Within r2SCAN (our DFT code), O$_{ads}$ on Ir/Pd(111) capped with one monolayer of Re (strain = -4.9%) (remark: may be unconverged) is found to have a change in work function at 1/4 ML of 0.01 eV.
oxygen on a monolayer of Ti on Re(0001) was studied in HSE06 (VASP) (remark: may be unconverged), where its change in work function at 1/4 ML equals 0.36 eV.